| Crystal | Symmetry | Case | Theory | Remark | Result |
|---|---|---|---|---|---|
| bare Au(111) slab | - | surface Au atom (bonded to 9 Au, and to Cl of the adsorbate; level with the adsorbate-free surface's top heavy atom; one of 3 alike) beside the adsorbed product of the step SiH2Cl2 → SiH2Cl* + Cl*, adsorbed at a surface density of 0.86 × 10¹⁴ per cm² | r²SCAN on r²SCAN+rVV10 geometries | the real surface's full reconstruction is left out; the product may have lower forms | Bader charge on Au in the ground state 0.08 e; Q_Bader of Au (final state, incl. core-hole charge) 0.41 e |
| AlIr | Pm-3m, cubic | vacancy-mediated gold diffusion, Ir-site substitutional–vacancy pair, vacancy also on the Ir site | r²SCAN | - | Bader charge on Au at the saddle point -1.67 e; transition-state gold magnetic moment 0 μ_B; relaxation volume at the saddle point 7.5 Å³; shortest Au–Al separation in the transition-state geometry 2.58 Å; shortest Au–Ir separation in the transition-state geometry 2.94 Å |
| trimolybdenum silicide | Pm-3n, cubic | gold diffusing interstitially | r²SCAN | - | net atomic charge of Au from Bader analysis, lowest-energy state -1.32 e; magnetic moment of Au in the lowest-energy state 0 μ_B; relaxation volume Ω_rel of the lowest-energy state 26.1 Å³; shortest Au–Si interatomic distance in the most stable configuration 2.38 Å; shortest Au–Mo interatomic distance in the most stable configuration 2.74 Å |
| rhodium aluminide | Pm-3m, cubic | vacancy-mediated gold diffusion, Rh-site substitutional–vacancy pair, vacancy also on the Rh site | r²SCAN | - | net atomic charge of Au from Bader analysis, lowest-energy state -2.25 e; magnetic moment of Au in the lowest-energy state 0 μ_B; relaxation volume Ω_rel of the lowest-energy state 1.2 Å³; shortest Au–Al interatomic distance in the most stable configuration 2.63 Å; shortest Au–Rh interatomic distance in the most stable configuration 2.97 Å |